AuCuAl4 in I422, tetragonal, -1% uniaxial strain along [001]; PBE; density of states within about 0.2 eV of the Fermi level 0.333 states/eV per atom
InAlAsSb in Pmm2, orthorhombic; PBE (remark: without LO-TO splitting); highest zone-center phonon 315 cm⁻¹
TiTaMo6 in P4/mmm, tetragonal, at 3 GPa; LDA; density of states within about 0.2 eV of the Fermi level 0.578 states/eV per atom
Sn2GeSi in P-4m2, -1.5% biaxial strain in the (001) plane; GFN1-xTB (tight binding); energy relative to the unstrained cell 2.798 meV/atom; mean in-plane stress, positive in tension -1.069 GPa